Compound; Symmetry; Method; Result
Pt3Zn5; Cmmm; DFT-r2SCAN; "permittivity at 633 nm (ε1) -7.9; permittivity at 633 nm (ε2) 14"
C₂₄H₃₈Si₂; P1̄, #2; r2SCAN+rVV10; "elastic constant (C24) 5.4 GPa; elastic constant (C25) 1.3 GPa; elastic constant (C26) -0.7 GPa; elastic constant (C34) 1.8 GPa; elastic constant (C35) 5.1 GPa; elastic constant (C36) 0.1 GPa"